{"compound": "amorphous SiO2–CaO–MgO (55 mol% SiO2, 30 mol% CaO, 15 mol% MgO)", "method": "r2SCAN+rVV10", "remark": "a learned potential made the glass", "density [g/cm³]": 2.765, "Young's modulus [GPa]": 79.785, "mean coordination of the cations": 4.775, "mean bond length [Å]": 1.984, "formation energy [eV/atom]": -3.124}
{"compound": "amorphous As39Ge30Se31", "method": "r2SCAN+rVV10", "remark": "a learned potential made the glass", "density [g/cm³]": 4.684, "Young's modulus [GPa]": 29.130, "mean coordination": 2.993, "mean bond length [Å]": 2.453, "formation energy [eV/atom]": -0.024}